formula & space group & functional & result \\
\hline
beryllium sulfide (BeS) & P4_2/mnm, no. 136 & r2SCAN meta-GGA & elastic modulus C33 199.3 GPa; elastic modulus C44 56.42 GPa; VRH Poisson's ratio 0.271; longitudinal wave speed cL in a polycrystal 8.290 km s⁻¹; transverse wave speed cT in a polycrystalline solid 4.645 km s⁻¹; elastic-constant Debye temperature TD 622.3 K \\
ScGeSbTe4 & R3m, no. 160 & DFT-LDA & elastic modulus C33 61.18 GPa; elastic modulus C44 38.59 GPa; VRH Poisson's ratio 0.237 \\
CaPbWO6 & P312, no. 149 & GGA-PBEsol & elastic modulus C33 90.27 GPa; elastic modulus C44 32.83 GPa; VRH Poisson's ratio 0.331; longitudinal wave speed cL in a polycrystal 4.432 km s⁻¹; transverse wave speed cT in a polycrystalline solid 2.230 km s⁻¹; elastic-constant Debye temperature TD 309.6 K \\
ScNb2Si2 & P4/mbm, no. 127 & GGA-PBEsol & elastic modulus C33 291.5 GPa; elastic modulus C44 134.9 GPa; VRH Poisson's ratio 0.210; longitudinal wave speed cL in a polycrystal 7.453 km s⁻¹; transverse wave speed cT in a polycrystalline solid 4.515 km s⁻¹; elastic-constant Debye temperature TD 588.1 K \\
CsRb2Cl3 & P-3m1, no. 164 & DFT-LDA & elastic modulus C33 27.21 GPa; elastic modulus C44 16.99 GPa; VRH Poisson's ratio 0.314; longitudinal wave speed cL in a polycrystal 3.182 km s⁻¹; transverse wave speed cT in a polycrystalline solid 1.658 km s⁻¹; elastic-constant Debye temperature TD 170.1 K \\
Sc2TiAlN & P4/mmm, no. 123 & GGA-PBEsol & elastic modulus C33 281.0 GPa; elastic modulus C44 95.47 GPa; direction-averaged ωp 3.670 eV; in-plane Drude plasma frequency 3.697 eV; Drude ħω_p (c-axis component) 3.614 eV; directionally averaged resistivity–mean free path product 13.19 10⁻¹⁶ Ω m² \\
CaLaAu2As2 & P-3m1 & GGA-PBEsol & elastic modulus C33 77.06 GPa; elastic modulus C44 28.87 GPa; VRH Poisson's ratio 0.317; longitudinal wave speed cL in a polycrystal 3.643 km s⁻¹; transverse wave speed cT in a polycrystalline solid 1.887 km s⁻¹; elastic-constant Debye temperature TD 222.6 K \\
BaCaLa2Au & P4/mmm, no. 123 & optB88-vdW & elastic modulus C33 73.93 GPa; elastic modulus C44 14.32 GPa; VRH Poisson's ratio 0.319; longitudinal wave speed cL in a polycrystal 3.380 km s⁻¹; transverse wave speed cT in a polycrystalline solid 1.742 km s⁻¹; elastic-constant Debye temperature TD 169.3 K \\
CaTaO3 & R3c, no. 161 & GGA-PBEsol & elastic modulus C33 147.4 GPa; elastic modulus C44 81.56 GPa; VRH Poisson's ratio 0.351; longitudinal wave speed cL in a polycrystal 5.717 km s⁻¹; transverse wave speed cT in a polycrystalline solid 2.741 km s⁻¹; elastic-constant Debye temperature TD 397.7 K \\
ScHfN2 & P6_3/mmc, no. 194 & GGA-PBEsol & elastic modulus C33 488.0 GPa; elastic modulus C44 132.4 GPa; VRH Poisson's ratio 0.225; longitudinal wave speed cL in a polycrystal 6.976 km s⁻¹; transverse wave speed cT in a polycrystalline solid 4.156 km s⁻¹; elastic-constant Debye temperature TD 609.8 K \\
Hg3Zn4Se7 & R3 & GGA-PBEsol & elastic modulus C33 99.53 GPa; elastic modulus C44 18.61 GPa; VRH Poisson's ratio 0.337; longitudinal wave speed cL in a polycrystal 3.590 km s⁻¹; transverse wave speed cT in a polycrystalline solid 1.780 km s⁻¹; elastic-constant Debye temperature TD 203.8 K \\
MgCu2SiSe4 & I-42m, no. 121 & HISS & elastic modulus C33 81.09 GPa; elastic modulus C44 36.73 GPa; VRH Poisson's ratio 0.316; longitudinal wave speed cL in a polycrystal 4.645 km s⁻¹; transverse wave speed cT in a polycrystalline solid 2.409 km s⁻¹; elastic-constant Debye temperature TD 286.3 K \\